Computed values

At the r2SCAN ΔSCF level, the complex formed by Be replacing Al and Hf replacing Al (Be_{Al}–Hf_{Al}) in wurtzite aluminium nitride (charge 0, atom: N with 1 Be at 1.84 Å, 2 Al at 1.87 Å and 1 Hf at 2.00 Å, 1.8 Å from the defect) (remark: such values missed their lab check) shows a N 1s core-level binding energy shift from the defect-free crystal of -0.36 eV, an initial-state N 1s binding-energy shift with respect to the pristine crystal of -0.14 eV and a core-hole screening component of the nitrogen 1s XPS chemical shift vs. the defect-free crystal of -0.22 eV.
According to PBEsol ΔSCF on r2SCAN+rVV10 geometries, an N atom (bonded to 2 C and Hf; one of 2 alike) of intact adsorbed Hf(NMe2)4 on fluorinated m-HfO2(001) with 7.6 bridging F/nm² (coverage 0.95 × 10¹⁴ cm⁻²) (remark: not checked against measurements; one of several forms of this termination; the surface is metastable, as it has a lower form) has a N 1s BE shift from N attached to 2 C and one Hf in TDMAHf vapor of 0.32 eV.